DFT results

N in No. 71 by vdW-DF3-opt1 -> volume 20 Å³ per atom
YZr2Pt2Rh in I4mm by DFT-r2SCAN -> formation energy -1.0 eV per atom
Sr2Ca2SbBiO in No. 107, +1% [001] uniaxial strain by DD-r²SCANH -> calculated band gap 1.8 eV
Rb2AsBr5 in No. 107 by SCAN+rVV10 -> volume 35 Å³ per atom